When YNb(PO4)2(SO4) [Cc] is calculated with HSE06 hybrid DFT, the calculated band gap is 4.04 eV.
When Zr3ZnS [Cmcm] is calculated with r2SCAN meta-GGA, the mean Bader charge (Zr) is 1.16 e, the mean Bader charge (Zn) is -1.65 e and the mean Bader charge (S) is -1.83 e.
We ran r2SCAN meta-GGA on Y(SeO4)Cl [C2/m] and found that its electrons per atom (filled shells, Y 4d) is 1.1, its band centre from the valence band top (filled shells, Y 4d) is -3.66 eV, its electrons per atom (filled shells, Se 4p) is 1.4, its band centre from the valence band top (filled shells, Se 4p) is -6.70 eV, its electrons per atom (filled shells, Cl 3p) is 5.5 and its band centre from the valence band top (filled shells, Cl 3p) is -1.15 eV.
When CaIn2F8 [C2/m] is calculated with r2SCAN meta-GGA, the r2SCAN gap without the coupling is 4.59 eV.